First-principles data

| Crystal | Space group | Case | Functional | Electron affinity (EA) [eV] |
|---|---|---|---|---|
| monoclinic SnSSe | C2/m | 2D form, 2 layers | RPBE+D3 | 5.1 |